Computed values

compound, symmetry, case, method, remark, result
an extra Ge atom in amorphous Si2N2O, -, "charge 0, mean over cells' lowest sites", PBEsol on r²SCAN geometries, not checked against measurements; a learned potential made the glass; the guest binds to a flaw of the glass in some cells, formation energy in the Ge-rich limit (bulk Ge reference) 1.32 eV; solution energy relative to a free Ge atom -2.83 eV
Ni₂Si, No. 62, manganese in an interstitial position (Mnᵢ), RPBE on r²SCAN geometries, not checked against measurements; it pushes an atom of Ni off its site, Mn defect formation energy (reference: elemental bulk Mn) 3.12 eV
amorphous-phase Hf₂Si₂O₅N₂, -, "one H2O molecule, site of lowest insertion energy in one supercell, nearest atom of the unperturbed glass 2.22 Å from its center, tightest contact H–O 1.61 Å", r²SCAN on r²SCAN+rVV10 geometries, "not checked against measurements; a learned potential made the glass; bonds of the glass change; for the intact gas, which may also react with the glass", "solution energy E_sol (gas-phase reference, negative = bound) -1.55 eV"
Ti5Si3, P63/mcm, "Fe on Ti's site, the lowest of the inequivalent sites", RPBE on r²SCAN geometries, not checked against measurements, heat of solution of iron (references: bulk Fe and bulk Ti) 0.71 eV
TaN, P-6m2, "interstitial P, most stable site, P takes a site of N and pushes that atom out, P next to 1 N and 6 Ta, host N displaced off the lattice sites, P taken from P2 gas", RPBE on rescaled r²SCAN geometries, "not checked against measurements; the small cell strains the interstitial, raising its energy", solution energy E_sol excluding zero-point energy 6.03 eV; ΔE_sol (with r2SCAN ZPE correction) 6.09 eV
MoC, No. 187, "iridium substitutional on molybdenum (IrMo), element-rich limits at μi = μi(pure element) or where a vacancy formation energy reaches zero, other compounds neglected", RPBE on r²SCAN geometries, not checked against measurements, "defect formation energy of dissolved Ir, Mo-rich chemical potentials, bulk Ir reference 1.50 eV; defect formation energy of dissolved Ir, C-rich chemical potentials, bulk Ir reference 1.13 eV"
"borosilicate glass with four B for every 15 Si, containing one interstitial Ir atom", -, "charge state -1, EF at midgap, averaged over the lowest-energy site of each cell", HSE06 on r²SCAN geometries, not checked against measurements; the glass is a bond-switching model, solution energy relative to a free Ir atom -0.21 eV
Ru, No. 194, "argon in an interstitial position (Arᵢ), most favorable site, Ar coordination: 4 Ru, reference state: Ar(g)", PBEsol on rescaled r²SCAN geometries, "not checked against measurements; the small cell strains the interstitial, raising its energy", solution energy E_sol excluding zero-point energy 13.77 eV; ΔE_sol (with r2SCAN ZPE correction) 13.85 eV
MoSi₂, No. 139, cobalt substitutional on silicon (CoSi), RPBE on r²SCAN geometries, not checked against measurements; may not be converged with the cell's size, heat of solution of cobalt (references: bulk Co and bulk Si) 1.95 eV
cobalt interstitial in amorphous Hf₂Si₂O₅N₂, -, "charge state +2, EF at midgap, averaged over the lowest-energy site of each cell", PBEsol on r²SCAN geometries, not checked against measurements; a learned potential made the glass, formation energy in the Co-rich limit (bulk Co reference) 2.16 eV; solution energy relative to a free Co atom -3.66 eV
WN, Pm-3m, interstitial Bi, optB86b-vdW on r²SCAN geometries, not checked against measurements; it pushes an atom of W off its site, Bi defect formation energy (reference: elemental bulk Bi) 6.69 eV
hafnium interstitial in amorphous W₆₄B₂₀N₁₆, -, "relaxed from the largest voids, site-averaged", RPBE on r²SCAN geometries, not checked against measurements; a learned potential made the glass, formation energy in the Hf-rich limit (bulk Hf reference) -0.56 eV
RhSi, No. 62, "I trapped at a vacancy of Rh, I coordinated by 5 Rh and 5 Si, one Si displaced from its site onto the Rh sublattice, vacancy formation energy included, I referenced to I2 gas and removed Rh to elemental Rh", RPBE on rescaled r²SCAN geometries, not checked against measurements, solution energy E_sol excluding zero-point energy 6.10 eV; ΔE_sol (with r2SCAN ZPE correction) 6.12 eV
Ta₄N₃, No. 139, "manganese substitutional on nitrogen (MnN), ordered-vacancy NaCl-type structure, most stable of the symmetry-inequivalent sites", optB86b-vdW on r²SCAN geometries, not checked against measurements, "defect formation energy of dissolved Mn, chemical potentials set by bulk Mn and N₂ 6.35 eV"
tantalum interstitial in amorphous Si₃N₄, -, "charge state +3, EF at midgap, averaged over the lowest-energy site of each cell", PBEsol on r²SCAN geometries, not checked against measurements; a learned potential made the glass; the guest binds to a flaw of the glass in some cells, formation energy in the Ta-rich limit (bulk Ta reference) 2.76 eV; solution energy relative to a free Ta atom -6.17 eV
cobalt interstitial in amorphous SrTiO₃, -, "charge state +2, EF at midgap, averaged over the lowest-energy site of each cell", r²SCAN, not checked against measurements; a learned potential made the glass, formation energy in the Co-rich limit (bulk Co reference) -0.10 eV; solution energy relative to a free Co atom -4.73 eV